Calculated properties

β-Si3N4(0001) surface with 6.0 NH2 groups and 6.0 NH groups per nm², etch step (*N)2(*NH)SiF + HF(g) → (*N)2SiF2···*NH2 (HF adding across the Si-N back bond (to *NH); biaxially strained by -4%), simulation box with 1.38 nm² in-plane area
functional: HSE06-D3(BJ)//r2SCAN+rVV10 with a CCSD(T) cluster correction
remark: r2SCAN+rVV10 missed its lab check on barriers; a lower path may exist
activation barrier relative to the adsorbed reactants: 1.58 eV
relative TS energy (separated reactants = 0): 1.15 eV
reverse barrier height: 0.76 eV

hydroxylated m-ZrO2(001), OH_br density = 7.5 nm⁻² (br = bridging), reaction O-H* + SiMe3(NMe2) → O-SiMe3* + HNMe2 (first ligand exchange), slab model with a 1.07 nm² lateral cell
functional: ωB97M-V//r2SCAN+rVV10
remark: r2SCAN+rVV10 missed its lab check on barriers
activation barrier relative to the adsorbed state: 0.68 eV
saddle-point energy relative to the separated reactants: -0.26 eV
E_a,rev (from adsorbed products): 1.28 eV
overall kinetic barrier for reaction and desorption (largest cumulative climb between any state and a later one): 0.68 eV